Compound  Symmetry  Functional  Energy of formation [eV per atom]
Sc4RuPd2Zn  R-3m  GGA-PBEsol  -0.70
MgSiSe3  C2/c  SevenNet-l3i5 (machine-learned potential)  -0.68